In$_{2}$O$_{3}$(111) (bixbyite, clean surface), surface In atom (bonded to 5 O, and to S of the adsorbate; 1.2 Å below the adsorbate-free surface's top heavy atom) beside intact adsorbed EtSH, adsorbed at an areal density of 0.56/nm²
functional: PBEsol ΔSCF on r2SCAN+rVV10 geometries
remark: its lab check passed, but had no case like this; at best metastable, as a reacted form is lower
XPS chemical shift of In 3d5/2 from the substrate component: 0.22 eV